Calculations on B3 zinc oxide with r²SCAN with spin–orbit coupling yield a spin-orbit splitting energy Δ0 of the valence band of 0.042 eV, an energy separation of the spin-split valence bands of 0.00 meV and a CB spin splitting of 0.00 meV.
With r²SCAN+rVV10 shifted to the HSE06 gap, we obtain for Tl2BaNb2O7 in C2/m a static refractive index n(0) of 2.32, an electronic dielectric constant of 5.36, a RI at 589 nm of 2.41, a long-wavelength birefringence of 0.163, a Δn(589 nm) of 0.186 and a V-number of 20.
Calculations on C8H4BrN2OTl in P21/c with r²SCAN+rVV10 yield an atomic volume of 13 Å^3/atom.
Calculations on LiIn2S3I in Cm with r²SCAN+rVV10 yield an I quadrupolar coupling constant CQ (absolute value) of 936 MHz and a highest-frequency I NQR line of 273 MHz.
With r²SCAN, we obtain for AgAuZn2 in Cm a bare plasma frequency ωpl of 8.25 eV, a Fermi-surface rms average of vF of 13.4 ×10⁵ m/s, a resistivity–mean free path product (ρλ) of 9.91 ×10⁻¹⁶ Ω m², a minimum plasma frequency of 7.59 eV, a Drude plasma energy (maximum over directions) of 8.61 eV and a resistivity–mean free path product along the best axis of 9.32 ×10⁻¹⁶ Ω m².
With r²SCAN+rVV10, we obtain for CrMo2Te4Se2 in R3m a mean Bader atomic volume of chromium of 10.8 Å3, a mean Bader atomic volume of molybdenum of 15.9 Å3, a mean Bader atomic volume of tellurium of 29.3 Å3 and a mean Bader atomic volume of selenium of 26.5 Å3.
Calculations on CrPtGa in Cm with HSE yield a calculated E_gap of 0.0 eV.
With r²SCAN, we obtain for HfPdIn in P-62c a shear modulus of 64.7 GPa, a Young modulus of 169 GPa, a Poisson's ratio ν of 0.30, a volumetric mass density of 11.6 g/cc, a K of 141 GPa and an elastic anisotropy (universal index) of 0.35.
With HSE, we obtain for Sr3Sc2Bi4 in C2/m a calculated E_gap of 0.0 eV.
Calculations on CoMnSc2O6 in P21/c with r²SCAN+U yield a C44 of 100 GPa, a C55 of 67.4 GPa, a C66 of 102 GPa, a C15 of -7.7 GPa, a C25 of -7.3 GPa and a C35 of 6.1 GPa.
Calculations on Ba2MgAg in Cmcm with r²SCAN yield a PDOS(EF) of barium 5d orbitals per eV per atom of Ba of 1.42 and a PDOS(EF) of silver 4d orbitals per eV per atom of Ag of 0.040.
With r²SCAN, we obtain for Ti6O2N in Pnnm a bare plasma frequency ωpl of 2.30 eV, a Fermi-surface rms average of vF of 2.34 ×10⁵ m/s, a resistivity–mean free path product (ρλ) of 22.7 ×10⁻¹⁶ Ω m², a minimum plasma frequency of 1.82 eV, a Drude plasma energy (maximum over directions) of 2.52 eV and a resistivity–mean free path product along the best axis of 17.8 ×10⁻¹⁶ Ω m².
With r²SCAN+rVV10, we obtain for W2MoTe2Se4 in P3m1 an atomic volume of 23 Å^3/atom.
With r²SCAN, we obtain for Zr2Pt9Ge in P4/mmm a reflectance at 450 nm of 60 %, a reflectance at 550 nm of 57 %, a reflectance at 633 nm of 59 % and a reflectance at 650 nm of 59 %.
With r²SCAN+rVV10, we obtain for BeCdSn2As4 in I-4 a band gap pressure coefficient of 57.0 meV/GPa, a calculated volumetric deformation potential of the energy gap of -3.62 eV, a calculated hydrostatic deformation potential of the lowest direct gap (dE/d ln V) of -3.62 eV and a K of 63.6 GPa.
With r²SCAN+rVV10, we obtain for C9H7FO2S in P-1 a C11 of 21.6 GPa, a C12 of 9.9 GPa, a C13 of 11.2 GPa, a C22 of 18.5 GPa, a C23 of 11.2 GPa and a C33 of 25.2 GPa.
With r²SCAN, we obtain for YMg9Pd2 in I41/amd a Mg–Pd nearest-neighbor distance of 2.77 angstrom, a first-neighbor distance r(Mg–Mg) of 2.84 angstrom and an Y–Mg nearest-neighbor distance of 3.56 angstrom.
Calculations on C18H22Br4Hg2S2 in P-1 with r²SCAN+rVV10 yield a C11 of 25.5 GPa, a C12 of 11.5 GPa, a C13 of 11.6 GPa, a C22 of 16.0 GPa, a C23 of 9.9 GPa and a C33 of 22.8 GPa.
With r²SCAN, we obtain for Sc5VRu6 in Cmmm a free-carrier plasma energy without interband screening of 5.72 eV, a minimum unscreened plasma energy over polarizations of 5.60 eV, an energy of the lowest-lying plasmon of 11.17 eV, a percentage of solar radiation absorbed by an opaque slab of 41 %, a luminous transmittance of a 10 nm thick film of 19 % and a width of the hyperbolic region of 0.00 eV.
Calculations on Na6HfO5 in I4mm with r²SCAN shifted to the HSE06 gap yield an ordinary-ray index of refraction at a wavelength of 589 nm of 1.72 and a refractive index along the c axis at 589 nm of 1.71.
With r²SCAN, we obtain for CoNiPt in Imm2 a CIE 1976 lightness of 85, a CIELAB a* of 1, a b* of 1 and a chroma (C*ab) of 1.
Calculations on Tl2CeSnTe4 in P2/m with r²SCAN+rVV10 yield a mean energy of the filled tellurium 5p states measured from the Fermi level of -1.97 eV.
Calculations on MnGa in I4/mmm with r²SCAN yield a formation energy from the elements of -0.1 eV atom⁻¹.
With r²SCAN+rVV10, we obtain for C12H9Cl2CuN3S in Cc a S quadrupolar coupling constant CQ (absolute value) of 47.6 MHz and a highest-frequency S NQR line of 26.5 MHz.
Calculations on La2GaAl in P4/mmm with r²SCAN yield a La–Ga nearest-neighbor distance of 3.27 angstrom and a La–Al nearest-neighbor distance of 3.30 angstrom.
With r²SCAN+rVV10, we obtain for Y4Te2SeS4 in C2/m a n(Y 4d) per atom summed over filled states of 1.8, a n(Te 5s) per atom summed over filled states of 1.8, a tellurium 5s band centre (filled states only, valence band top at zero) of -10.36 eV, a n(Te 5p) per atom summed over filled states of 4.2, a tellurium 5p band centre (filled states only, valence band top at zero) of -2.00 eV and a n(Se 4p) per atom summed over filled states of 4.8.
With r²SCAN, we obtain for Ba3Pb2(BO3)3Br in C2221 an atomic volume of 17 Å^3/atom.
Calculations on Y5Au4Zn in P4/mmm with r²SCAN yield a Fermi-level density of states of 0.54 per eV per atom.
With r²SCAN+U, we obtain for MnCr2NbO8 in Cmmm a band gap pressure coefficient of -2.8 meV/GPa, a calculated volumetric deformation potential of the energy gap of 0.61 eV, a calculated hydrostatic deformation potential of the lowest direct gap (dE/d ln V) of 0.21 eV, a d ln μ/d ln V of the magnetic moment μ of 0.64 and a K of 220 GPa.
With r²SCAN, we obtain for WRhIr in P21/m an absorption cross section per unit volume of a small sphere in water from 400 to 700 nm of 6.7 μm²/μm³ and an absorption cross section per unit volume of a small sphere in water from 700 to 1350 nm of 3.1 μm²/μm³.
Calculations on Y2FePtC in P4/mmm with r²SCAN yield an ε″ (interband, 3 eV) of 11 and an ε″ (interband, 5 eV) of 6.3.
With r²SCAN+rVV10, we obtain for ZrP2S7 in Fddd a Zr-site Vzz of -6.39 ×10²¹ V/m², an EFG asymmetry (Zr) of 0.96, a Zr quadrupolar coupling constant CQ (absolute value) of 27.2 MHz, a highest-frequency Zr NQR line of 7.24 MHz, a P-site Vzz of -2.95 ×10²¹ V/m² and an EFG asymmetry (P) of 0.88.